With r²SCAN, we obtain for Pd_{Au} in Y3Au2Al3 [P31m] (1 in 6) a near-Fermi-level density of states (DOS, window half-width ≈ 0.4 eV) of 0.580 states/eV per atom. Calculations on the LuAgTe2(10-10) surface [P-3m1] (11.1 Å film) with HLE17 yield an electron affinity of 4.8 eV. With HSE06, we obtain for Tl substituting for In in CuInTe2 [I-42d] (1 in 10) a substitution energy E_sub of 0.8 eV. With r²SCAN, we obtain for LiMgPtSb [F-43m] a lattice parameter a of 6.480 angstrom, a mass per unit volume of 8.497 g/cm3, an average nearest-neighbor distance ⟨d_NN⟩ of 2.806 angstrom and a minimum distance between any two atoms of 2.806 angstrom. When it is measured, a = 6.308 Å (filled zincblende type). Calculations on Ti2Cu3Al [P6_3/mmc] with r²SCAN yield a lattice parameter a of 4.945 angstrom and a unit cell dimension c of 7.882 angstrom. Calculations on Ca4BiTe2Br [Cccm] with r²SCAN+D4 yield an average electron effective mass of 0.35 mₑ. With LDA, we obtain for the MgYPt2(110) surface [Fm-3m] (7.0 Å film) a calculated E_gap of 0.0 eV. Calculations on the HfNbCoSi2(010) surface [C2/m] (7.6 Å film) with r²SCAN yield a calculated E_gap of 0.0 eV.